InGaZnO4 in a low-density amorphous state at 5.24 g/cm³, O atom (bonded to 2 In and 1 Ga; 3.19 Å from the defect) at an O vacancy holding two H (charge 0; as two H on metals; the missing O was bonded to 2 In and 2 Zn; nearest metals Zn at 2.1 Å, In at 2.2 Å, Zn at 2.6 Å, In at 3.2 Å and Ga at 3.4 Å) / LAK on r2SCAN geometries (remark: such values missed their lab check; a learned potential made the glass; includes a lasting rearrangement of the glass) / ¹⁷O quadrupole coupling constant (C_Q) 4.61 MHz